Simulation summary

[HSE06 hybrid DFT] tetragonal Cu2As (P4/nmm) (remark: not checked against measurements): (ρ₀λ)_a, constant mean free path = 9.49 ×10⁻¹⁶ Ω m², resistivity–mean free path product for transport along c, constant-λ approximation = 14.2 ×10⁻¹⁶ Ω m², direction-averaged ρ₀λ product (constant mean free path approximation) = 10.7 ×10⁻¹⁶ Ω m²
[LAK] B27-titanium monoboride (remark: not checked against measurements): (ρ₀λ)_a, constant mean free path = 18.3 ×10⁻¹⁶ Ω m², b-axis ρ₀λ figure of merit in the constant-mean-free-path approximation = 6.04 ×10⁻¹⁶ Ω m², resistivity–mean free path product for transport along c, constant-λ approximation = 15.5 ×10⁻¹⁶ Ω m², direction-averaged ρ₀λ product (constant mean free path approximation) = 10.5 ×10⁻¹⁶ Ω m²
[r2SCAN meta-GGA] Ca5Cu2Cd (I4/mcm), r2SCAN structure: (ρ₀λ)_a, constant mean free path = 19.3 ×10⁻¹⁶ Ω m², resistivity–mean free path product for transport along c, constant-λ approximation = 25.8 ×10⁻¹⁶ Ω m², ρλ (constant λ, from direction-averaged σ) = 21.0 ×10⁻¹⁶ Ω m²
[GGA-PBEsol] BaZnGe (P63/mmc), r2SCAN structure: (ρ₀λ)_a, constant mean free path = 41.9 ×10⁻¹⁶ Ω m², resistivity–mean free path product for transport along c, constant-λ approximation = 107 ×10⁻¹⁶ Ω m², ρλ (constant λ, from direction-averaged σ) = 52.6 ×10⁻¹⁶ Ω m²
[GGA-PBEsol] LaSn (Cmcm), r2SCAN structure, axes c < a < b: (ρ₀λ)_a, constant mean free path = 78.4 ×10⁻¹⁶ Ω m², b-axis ρ₀λ figure of merit in the constant-mean-free-path approximation = 32.7 ×10⁻¹⁶ Ω m², resistivity–mean free path product for transport along c, constant-λ approximation = 11.2 ×10⁻¹⁶ Ω m², ρλ (constant λ, from direction-averaged σ) = 22.6 ×10⁻¹⁶ Ω m²
[LAK] Chevrel-phase Mo3Te4, at the r2SCAN equilibrium geometry: (ρ₀λ)_a, constant mean free path = 91.2 ×10⁻¹⁶ Ω m², resistivity–mean free path product for transport along c, constant-λ approximation = 173 ×10⁻¹⁶ Ω m², ρλ (constant λ, from direction-averaged σ) = 108 ×10⁻¹⁶ Ω m²
[LAK] cubic Li2CdPb (F-43m), at the r2SCAN equilibrium geometry (remark: the lattice has imaginary phonons at 295 K in one or more functionals): product of bulk resistivity and electron mean free path, ρ₀λ, for constant mean free path = 54.0 ×10⁻¹⁶ Ω m²
[LAK] hexagonal Ti3Rh2In3 (P-62m), at the r2SCAN equilibrium geometry: (ρ₀λ)_a, constant mean free path = 48.6 ×10⁻¹⁶ Ω m², resistivity–mean free path product for transport along c, constant-λ approximation = 18.4 ×10⁻¹⁶ Ω m², ρλ (constant λ, from direction-averaged σ) = 31.4 ×10⁻¹⁶ Ω m²
[LAK] tetragonal ZrNi2Al5 (I4/mmm), at the r2SCAN equilibrium geometry: (ρ₀λ)_a, constant mean free path = 13.4 ×10⁻¹⁶ Ω m², resistivity–mean free path product for transport along c, constant-λ approximation = 35.7 ×10⁻¹⁶ Ω m², ρλ (constant λ, from direction-averaged σ) = 16.9 ×10⁻¹⁶ Ω m²
[r2SCAN+SOC] BaAl2Ge2 (Pnma), r2SCAN structure, axes b < a < c (remark: its Fermi surface is small, so slight doping could change this greatly): (ρ₀λ)_a, constant mean free path = 313 ×10⁻¹⁶ Ω m², b-axis ρ₀λ figure of merit in the constant-mean-free-path approximation = 175 ×10⁻¹⁶ Ω m², resistivity–mean free path product for transport along c, constant-λ approximation = 657 ×10⁻¹⁶ Ω m², ρλ (constant λ, from direction-averaged σ) = 287 ×10⁻¹⁶ Ω m²
[HSE06 hybrid DFT] CsCl-type ScRu (remark: not checked against measurements): product of bulk resistivity and electron mean free path, ρ₀λ, for constant mean free path = 7.26 ×10⁻¹⁶ Ω m²
[r2SCAN meta-GGA] orthorhombic LaNi2In (Pmma), structure optimized with r2SCAN, axes chosen so that c > a > b: (ρ₀λ)_a, constant mean free path = 16.8 ×10⁻¹⁶ Ω m², b-axis ρ₀λ figure of merit in the constant-mean-free-path approximation = 15.7 ×10⁻¹⁶ Ω m², resistivity–mean free path product for transport along c, constant-λ approximation = 20.8 ×10⁻¹⁶ Ω m², ρλ (constant λ, from direction-averaged σ) = 17.5 ×10⁻¹⁶ Ω m²
[r2SCAN+SOC] orthorhombic Lu3Ir3Ga8 (Immm), structure optimized with r2SCAN, axes chosen so that c > b > a: (ρ₀λ)_a, constant mean free path = 16.8 ×10⁻¹⁶ Ω m², b-axis ρ₀λ figure of merit in the constant-mean-free-path approximation = 22.9 ×10⁻¹⁶ Ω m², resistivity–mean free path product for transport along c, constant-λ approximation = 42.3 ×10⁻¹⁶ Ω m², ρλ (constant λ, from direction-averaged σ) = 23.7 ×10⁻¹⁶ Ω m²
[HSE06 hybrid DFT] Heusler Pd2HfAl (remark: not checked against measurements; the lattice has imaginary phonons at 295 K in one or more functionals): product of bulk resistivity and electron mean free path, ρ₀λ, for constant mean free path = 11.7 ×10⁻¹⁶ Ω m²
[LAK] cubic ScCu4Sn (F-43m), at the r2SCAN equilibrium geometry (remark: the lattice has imaginary phonons at 295 K in one or more functionals): product of bulk resistivity and electron mean free path, ρ₀λ, for constant mean free path = 13.1 ×10⁻¹⁶ Ω m²
[r2SCAN meta-GGA] anti-ThCr2Si2-type La2BiO2, at the r2SCAN equilibrium geometry: (ρ₀λ)_a, constant mean free path = 19.1 ×10⁻¹⁶ Ω m², resistivity–mean free path product for transport along c, constant-λ approximation = 17900 ×10⁻¹⁶ Ω m², ρλ (constant λ, from direction-averaged σ) = 28.7 ×10⁻¹⁶ Ω m²